Mo<sub>2</sub>VReTe<sub>8</sub> in Imm2 (under biaxial strain of +2% in the (010) plane) was studied in r2SCAN+rVV10 (remark: doubtful: two programs disagree under rev-vdW-DF2), where its total energy per atom referenced to zero strain equals 9.231 meV/atom.
Within DFT-PBEsol, Co<sub>2</sub>Cu<sub>4</sub>Al in C2/m (under biaxial strain of -3% in the (001) plane) (remark: doubtful) is found to have a total energy per atom referenced to zero strain of 14.66 meV/atom.